CH2CH2CO(ads) → CHCH2CO(ads) + H(ads) on the Ir(100) surface
functional: rev-vdW-DF2
C-H separation at the saddle point for the dissociating bond: 1.52 Å
TS imaginary mode frequency with a frozen slab (absolute value): 716 cm⁻¹
net QTAIM charge on the adsorbate in the transition state: -0.26 e
ZPE difference between transition state and initial state: -0.16 eV

reaction Ru(C6H6)(tmm)* → Ru(cyclo[CCHCHCHCHCH])(tmm)* + H* on Ru(0001) precovered with 10.1 H per nm², 1.59 nm² cell, tmm: trimethylenemethane
functional: rev-vdW-DF2
remark: the barrier may be too high, as the path starts above the reactants' lowest state; the search may have missed a lower arrangement of the layer
C-H separation at the saddle point for the dissociating bond: 1.55 Å
TS imaginary mode frequency with a frozen slab (absolute value): 814 cm⁻¹
net QTAIM charge on the adsorbate in the transition state: -0.14 e
ZPE difference between transition state and initial state: -0.13 eV

reaction Rh(acac)(cod)* + O* → Rh(cyclo[CH2CH2CHCHCH2CHCHCH])(acac)* + OH* on Rh(111) precovered with 5.1 O per nm², 1.57 nm² cell, acac: acetylacetonate, cod: 1,5-cyclooctadiene
functional: rev-vdW-DF2
C-H separation at the saddle point for the dissociating bond: 1.54 Å
d(H–O) at the transition state for the incipient bond: 1.07 Å
TS imaginary mode frequency with a frozen slab (absolute value): 372 cm⁻¹
net QTAIM charge on the adsorbate in the transition state: -0.59 e
ZPE difference between transition state and initial state: -0.14 eV

reaction MoCp(CO)2(NO)* → Mo(cyclo[CCHCHCHCH])(CO)2(NO)* + H* on Mo(321) precovered with 6.6 CO per nm², supercell area of 1.67 nm²
functional: rev-vdW-DF2
C-H separation at the saddle point for the dissociating bond: 1.70 Å
TS imaginary mode frequency with a frozen slab (absolute value): 728 cm⁻¹
net QTAIM charge on the adsorbate in the transition state: -3.46 e
ZPE difference between transition state and initial state: -0.16 eV

reaction Ru(EtCp)2* → Ru(cyclo[C(CH2CH2)CHCHCHCH])(EtCp)* + H* on Al/Ru-terminated RuAl(110)
functional: rev-vdW-DF2
C-H separation at the saddle point for the dissociating bond: 1.61 Å
TS imaginary mode frequency with a frozen slab (absolute value): 769 cm⁻¹
net QTAIM charge on the adsorbate in the transition state: -0.33 e
ZPE difference between transition state and initial state: -0.16 eV

reaction cyclo[CH2CH2CHCHCH]* → CpH* + H* on Al-terminated D023-ZrAl3(110)
functional: rev-vdW-DF2
C-H separation at the saddle point for the dissociating bond: 1.65 Å
TS imaginary mode frequency with a frozen slab (absolute value): 821 cm⁻¹
net QTAIM charge on the adsorbate in the transition state: -0.94 e
ZPE difference between transition state and initial state: -0.19 eV

CH2NCH2(ads) → CH2NCH(ads) + H(ads) on the Pt(111) surface
functional: rev-vdW-DF2
C-H separation at the saddle point for the dissociating bond: 1.46 Å
TS imaginary mode frequency with a frozen slab (absolute value): 733 cm⁻¹
net QTAIM charge on the adsorbate in the transition state: 0.04 e
ZPE difference between transition state and initial state: -0.14 eV